Calculated properties

r2SCAN run on Al2NiRu4Ge3 (space group Cm) finished: avg. distance from Ge to its 8 NNs = 2.574 Å, avg. distance from Al to its 8 NNs = 2.586 Å
PBEsol run on Pb3Sc4Ge5 (space group Cm) finished: avg. distance from Ge to its 8 NNs = 2.945 Å, avg. distance from Pb to its 8 NNs = 2.971 Å